Relaxed structures from a DFT study of Ti substituting for Si at the Σ5 (310)[001] symmetric tilt grain boundary in fluorite CoSi2

They can include metastable forms and reference structures, such as a clean host or a free molecule. Learned potentials proposed many of the starting structures, and made any amorphous part.

A slab (58 Co and 116 Si atoms, net moment 2 μB), relaxed in r2SCAN with the first 30 atoms held:
174
Lattice="10.6311 0 0 0 8.4046 0 0 0 37.41" pbc="T T F"
Co 8.067 4.074 16.045
Si 1.344 8.139 16.164
Si 9.346 8.125 16.172
Si 1.404 2.187 16.713
Si 9.239 2.201 16.705
Co 5.44 6.574 16.734
Si 6.723 2.365 16.77
Si 3.931 2.54 16.78
Co 0.066 6.302 16.896
Co 10.599 3.744 17.556
Si 6.369 4.648 17.812
Co 4.032 4.795 17.834
Si 8.862 5.316 17.937
Co 2.718 0.79 18.036
Si 1.79 5.16 17.973
Si 3.649 7.077 18.015
Si 7.239 7.159 17.986
Co 8.003 0.861 18.071
Si 0.05 6.97 18.975
Si 9.291 2.719 19.149
Si 6.713 2.516 19.182
Si 1.285 2.681 19.154
Si 3.923 2.696 19.159
Co 5.461 6.512 19.225
Co 7.825 4.416 19.842
Si 6.624 0.042 19.986
Si 4.031 0.055 19.976
Si 9.226 0.244 19.969
Si 1.411 0.268 19.961
Co 2.617 4.339 19.97
Si 10.582 1.464 6.455
Si 1.601 6.136 6.453
Co 5.346 1.602 6.826
Si 3.937 5.641 6.877
Si 0.014 4.528 6.994
Co 2.368 4.137 7.563
Co 8.408 4.111 7.615
Si 9.168 8.249 7.612
Si 1.329 8.257 7.577
Si 4.064 8.348 7.631
Si 6.693 8.355 7.637
Si 3.909 2.502 8.339
Co 5.333 6.612 8.29
Co 10.575 6.557 8.31
Si 6.776 2.503 8.355
Si 9.354 2.318 8.491
Si 1.284 2.365 8.458
Si 6.713 4.936 9.132
Co 2.64 0.685 9.202
Si 3.956 4.915 9.221
Si 1.302 4.937 9.349
Co 7.987 0.748 9.351
Si 9.324 4.949 9.4
Co 5.314 3.271 10.025
Si 1.299 7.416 10.044
Si 4.03 7.438 10.054
Si 6.63 7.433 10.062
Si 9.3 7.433 10.09
Co 0.013 3.227 10.161
Si 1.352 1.526 10.94
Si 3.994 1.567 10.872
Si 6.611 1.593 10.941
Co 2.683 5.788 10.915
Si 9.317 1.555 11.003
Co 7.942 5.771 10.958
Si 1.369 4.078 11.797
Si 4.002 4.078 11.762
Si 6.62 4.084 11.75
Si 9.266 4.065 11.802
Co 0.025 8.244 11.754
Co 5.306 8.279 11.765
Co 2.682 2.373 12.592
Co 7.947 2.397 12.641
Si 1.356 6.589 12.638
Si 9.298 6.597 12.63
Si 3.983 6.598 12.656
Si 6.644 6.612 12.654
Si 1.357 0.678 13.434
Si 9.308 0.699 13.419
Co 10.623 4.894 13.434
Si 4.012 0.725 13.476
Si 6.618 0.725 13.467
Co 5.306 4.902 13.488
Si 1.29 3.163 14.25
Si 9.323 3.191 14.29
Si 3.931 3.253 14.286
Si 6.673 3.262 14.309
Co 8.011 7.484 14.348
Co 2.677 7.458 14.371
Co 10.627 1.39 15.148
Si 6.712 5.723 15.078
Si 9.318 5.747 15.11
Si 1.33 5.764 15.062
Co 5.308 1.633 15.226
Si 3.965 5.673 15.23
Si 6.648 8.328 15.947
Co 2.468 4.045 15.958
Si 4.023 8.33 15.983
Co 5.304 1.787 20.725
Co 10.595 1.866 20.807
Si 1.344 6.004 20.831
Si 9.252 6.011 20.797
Si 3.96 5.981 20.88
Si 6.673 6.018 21.014
Si 9.229 3.546 21.624
Co 2.646 7.728 21.644
Si 1.321 3.53 21.663
Si 3.979 3.489 21.664
Si 6.601 3.497 21.658
Co 7.99 7.737 21.681
Si 1.31 1.005 22.491
Si 3.985 0.998 22.503
Si 6.614 0.993 22.51
Si 9.291 1.024 22.507
Co 10.588 5.203 22.468
Co 5.291 5.163 22.565
Co 2.651 2.677 23.327
Co 7.937 2.69 23.322
Si 1.319 6.87 23.339
Si 3.961 6.873 23.354
Si 6.624 6.886 23.379
Si 9.28 6.878 23.367
Co 5.294 0.155 24.202
Co 10.617 0.16 24.159
Si 3.96 4.335 24.221
Si 6.621 4.341 24.232
Si 1.303 4.363 24.171
Si 9.281 4.357 24.179
Si 1.31 1.843 24.989
Si 9.273 1.843 25.01
Si 3.982 1.857 25.026
Si 6.615 1.854 25.036
Co 7.934 6.032 25.048
Co 2.648 6.024 25.054
Si 1.357 7.762 25.807
Si 9.239 7.757 25.817
Co 5.295 3.547 25.937
Co 10.623 3.508 25.878
Si 3.974 7.72 25.892
Si 6.587 7.699 25.916
Co 2.644 1.032 26.689
Co 7.926 0.999 26.708
Si 1.308 5.205 26.722
Si 9.296 5.205 26.677
Si 3.902 5.182 26.776
Si 6.671 5.193 26.771
Co 10.626 6.973 27.405
Si 9.303 2.639 27.534
Si 1.286 2.661 27.562
Si 3.955 2.694 27.564
Si 6.65 2.716 27.613
Co 5.243 6.833 27.667
Si 1.266 0.211 28.346
Si 6.637 0.118 28.397
Si 3.932 0.201 28.385
Si 9.239 0.173 28.42
Co 8.121 4.363 28.448
Co 2.523 4.35 28.565
Si 9.394 6.152 29.031
Si 1.229 6.143 29.167
Co 5.304 1.801 29.27
Co 10.579 1.846 29.299
Si 6.542 5.894 29.251
Si 3.791 6.161 29.255
Si 4.199 3.628 29.944
Co 10.581 4.327 30.048
Si 8.759 2.903 30.14
Co 7.922 7.539 30.076
Co 2.517 7.826 30.05
Si 1.772 2.873 30.153
Co 6.561 3.638 30.223
Si 6.992 1.158 30.643
Si 3.636 1.241 30.691
Si 8.252 5.232 30.915
